First-principles data

compound & symmetry & case & functional & result \\
\hline
In6 La1 Pd4 & P$\bar{6}$m2 & - & r²SCAN & density of states at the Fermi level 0.37 per eV per atom \\
Sc4Rh2Pd & R-3m & - & r²SCAN & ε$_{2}$^inter(3 eV) 8.8; ε$_{2}$^inter(5 eV) 12 \\
Al5 Co6 Nb1 & Cmmm & - & r²SCAN & Nb-site V$_{zz}$ 0.84 ×10²¹ V/m²; EFG asymmetry (Nb) 0.57; Nb quadrupolar coupling constant C$_{Q}$ (absolute value) 6.47 MHz; highest ν$_{NQR}$(Nb) 1.05 MHz \\
Cs1 N1 O3 & Pmmn & - & HSE06 & theoretical minimum direct band gap 5.23 eV; theoretical E$_{gap}$ with SO coupling 5.23 eV \\
Ca1 P2 Pd2 Y1 & P$\bar{3}$m1 & - & r²SCAN & formation enthalpy -1.28 eV per atom \\
Ag1 Cu4 Gd1 & F$\bar{4}$3m & - & r²SCAN & highest spin moment in any atom-centred sphere 7.08 μB \\
C15H11Cl2N3O2S & P-1 & - & r2SCAN + SOC & spin-orbit-induced spin splitting in the valence band 0.00 meV; coefficient α of the SOC-induced valence-band spin splitting 0.00 eV Å; conduction-band spin splitting 0.00 meV; linear spin-splitting coefficient of the conduction band 0.00 eV Å \\
Ni9 Sc1 Sn2 & P4/mmm & 119Sn Mössbauer parameters & r²SCAN & Sn isomer shift δ (vs. CaSnO$_{3}$ or SnO$_{2}$) 1.40 mm/s; Sn quadrupole splitting -0.03 mm/s; Sn-site V$_{zz}$ 0.37 ×10²¹ V/m²; EFG asymmetry (Sn) 0.00 \\
Mg1 Te2 & Pnnm & - & r2SCAN+rVV10 & m*$_{DOS}$ (electrons) 1.6 m0; 300 K effective density of conduction-band states N$_{C}$ 5.1e+19 cm⁻³; energy separation to the next conduction band 0.04 eV; effective mass of holes 0.52 m0; m*$_{DOS}$,h 1.2 m0; valence band effective density of states N$_{v}$ at room temperature 3.2e+19 cm⁻³ \\
C$_{8}$H$_{11}$N$_{5}$ & P$\bar{1}$ & - & r2SCAN+rVV10 & effective mass of electrons at an angle of 18° to [10$\bar{1}$] 10 m0; effective mass of electrons at an angle of 6° to [101] 24 m0 \\
At1 Eu1 H1 O1 & Pnma & - & r²SCAN & separation of the two highest valence bands in the VBM spin channel 0.00 eV; splitting between the highest spin-up and highest spin-down valence states 2.85 eV \\
Ga1 Mg14 Sn1 & P4/mmm & - & r²SCAN & occupation n_4s per Ga atom 1.7; occupied Ga 4s band center relative to the Fermi level -6.06 eV; occupation n_4p per Ga atom 3.6; occupied Ga 4p band center relative to the Fermi level -2.39 eV; occupation n_5s per Sn atom 1.8; occupied Sn 5s band center relative to the Fermi level -7.58 eV \\